First-principles data

* Sr2SbBr (I41/amd, #141): vdW-DF2 elastic stiffness coefficient c33 42.43 GPa, elastic stiffness coefficient c44 12.25 GPa, Voigt-Reuss-Hill Poisson ratio ν_VRH 0.254, longitudinal sound velocity vl (polycrystalline) 3.526 km s⁻¹, vt (polycrystal) 2.026 km s⁻¹, Debye temperature ΘD from the average sound velocity 198.7 K
* monoclinic VTe2 (C2/m), sheet, 2 layers: r2SCAN+D3(BJ) calculated E_gap 0.00 eV
* RhPt8Al2 (C2/m), (001) surface, 17.7 Å film: PBEsol surface formation energy 2.05 J m⁻²
* CaPt2O4 (P42/mmc, #131): mBEEF mean density of states in a window of roughly ±0.4 eV centred on EF 0.614 states/eV per atom
* BaZnAl3, slab cut parallel to the (100) plane, approx. thickness 13 Å, Mg instead of the outermost Zn: HISS calculated E_gap 0.00 eV
* Ag2PbSnCl6 (R3), Zn substituting for Ag (site 2 of 2), 25% Zn: TASK (remark: doubtful) total spin moment per cell 1.012 μ_B
* SrMgLaIn (P4mm), (110) surface, 5.6 Å film: HSE06 calculated E_gap 0.00 eV
* LaIr4Se8 (R-3m, #166), substitutional phosphorus impurity at the selenium site (site 1 of 2), substitution level 1/16: r²SCAN mean density of states in a window of roughly ±0.4 eV centred on EF 0.311 states/eV per atom
* CaPd6Bi (P4/mmm, #123): optB88-vdW mean density of states in a window of roughly ±0.4 eV centred on EF 0.532 states/eV per atom
* Rb2MgCrH6 (P-3m1): LDA+SOC net spin moment 0.20 μB/atom
* TaCoSi (F-43m, #216), substitutional molybdenum impurity at the tantalum site, substitution level 1/8: HSE06 (remark: doubtful) total spin moment per cell 0.250 μ_B, highest spin moment of any atom 0.066 μ_B
* ScAgCuIn (F-43m, #216), substitutional cobalt impurity at the copper site, substitution level 1/8: r²SCAN mean density of states in a window of roughly ±0.4 eV centred on EF 0.374 states/eV per atom, spin polarization around the Fermi energy -1.02 %, highest spin moment of any atom 1.798 μ_B